formula & symmetry & system & method & average lattice thermal conductivity at 300 K from the Boltzmann transport equation with a machine-learned potential [W/(m·K)] & κ$_{ph}$ at 300 K along the most thermally conductive direction, from the BTE using a machine learning potential (MLP) [W/(m·K)] & lattice contribution to the thermal conductivity at 300 K, minimized over direction (Boltzmann equation, ML interatomic potential) [W/(m·K)] & ratio of κ$_{L}$ along the most conductive direction to that along the least conductive at 300 K (Boltzmann transport, ML interatomic potential) & average lattice thermal conductivity without isotope scattering at 300 K from the Boltzmann transport equation with a machine-learned interatomic potential [W/(m·K)] & mean relative phonon linewidth at 300 K (BTE, machine-learning potential) [%] \\
\hline
orthorhombic gallium antimonate & Cmmm & temperature: 300 & Boltzmann equation in PET-MAD, on a structure that the potential relaxed and DFT didn't & 30.50 & 40.17 & 17.68 & 2.27 & 30.88 & 0.97 \\